1. Ni2PtSi4 in R-3m, (11-20)-oriented surface, film thickness 9.2 Å: DFT (PBEsol) electron work function 4.95 eV
2. Ti2Pd3 in Cmcm, (110) surface, 17.8 Å film: HSE06 hybrid DFT electron work function 3.94 eV
3. TiS5 in Cmcm, isolated sheet, 3-layer slab: MS-PBEl (remark: doubtful) electron work function 5.01 eV
4. BaCuGa3 in I4mm, (100) surface, 6.6 Å film: r2SCAN+D3(BJ)-ATM electron work function 3.33 eV
5. Zn3Ta in P63/mmc, (0001)-oriented surface, film thickness 11.1 Å: r2SCAN+SOC electron work function 4.28 eV
6. Sn2AgNi3Sb in Cm, (010)-oriented surface, film thickness 4.1 Å: DFT-LDA electron work function 4.65 eV
7. Cu2La2O5 in C2/m, (100)-oriented surface, film thickness 18.3 Å: OFR2 (remark: doubtful) electron work function 4.26 eV
8. Ni2SrGe2 in I4/mmm, (101)-oriented surface, film thickness 3.8 Å: HISS (remark: doubtful) electron work function 4.52 eV
9. TiCoNi4Al4 in Cm, (010) surface, 6.1 Å film: DFT (PBEsol) electron work function 4.74 eV
10. NiAs-type AlP in P63/mmc, (11-20) surface, 8.9 Å film: DFT (PBEsol) electron work function 5.34 eV
11. CuPt3Co2 in P4/mmm, (101)-oriented surface, film thickness 10.4 Å: HSE06 hybrid DFT electron work function 4.59 eV
12. ScTiCu4Al2 in I41/amd, (110) surface, 10.7 Å film: r2SCAN meta-GGA electron work function 4.21 eV